According to r2SCAN+rVV10, a slab model of the tetragonal ZrO2 (110) surface (P42/nmc, free-standing, 6 cation layers) (indices based on a 3.6 × 3.6 × 5.2 Å unit cell, -3% in-plane biaxial strain, no adsorbates) (remark: the same calculation in HSE06 missed its lab check; it may have no barrier to the lower form; only metastable; the k-mesh can miss a band edge) has a bulk-referenced ionization potential (average of the two surfaces) of 8.23 eV.
At the r2SCAN-D4//ωB97X-D3(BJ) level, the gas-phase dissociative ionization e⁻ + SiH3(tBu) → SiH3⁺ + tBu + 2 e⁻ (remark: not checked against measurements) shows a 0 K thermochemical threshold energy of 11.28 eV.